Simulation summary

Compound  Space group  Case  Functional  Remark  Result
V9Te7Se  P1, no. 1  -  BEEF-vdW  doubtful: it includes the strain energy of another functional's geometry  energy relative to the composition-weighted average of V9Se8 and V9Te8 in their P1 forms 3.900 meV atom⁻¹
LiPoO2Br(010) surface  P2_1/m, no. 11  8.2 Å film  HSE06  -  theoretical smallest direct gap 3.868 eV
SnIrCa(10-10) surface  P-62m, no. 189  12.4 Å film  HSE06  -  theoretical band-gap energy 0.00 eV
Co3Mn(0001) surface  R-3m, no. 166  3.9 Å film  r2SCAN  -  DOS near EF (about ±0.2 eV) 0.793 states/eV per atom; DOS spin polarization near EF -51.17 %; highest spin moment of any atom 3.778 μB
beta-USi2(11-20) surface  P6/mmm, no. 191  10.0 Å film  HSE06  doubtful: the cells may be in different spin or electronic states, so their differences needn't come from the stated change  DOS near EF (about ±0.2 eV) 0.428 states/eV per atom; DOS spin polarization near EF -28.46 %; highest spin moment of any atom 2.159 μB
IrIn2BiO8  Cmmm  (010) surface, 10.4 Å film  optB88-vdW  not the ground state; doubtful: it includes the strain energy of another functional's geometry  surface energy per unit area 0.66 J/m^2
AlPdMg4  I422, no. 97  -  PBEsol  -  V/N 19.4 A^3/atom
GaCu2Ni3  Cmmm, no. 65  -  PBEsol  without LO-TO splitting  highest phonon wavenumber at q = 0 (without LO–TO splitting) 286 1/cm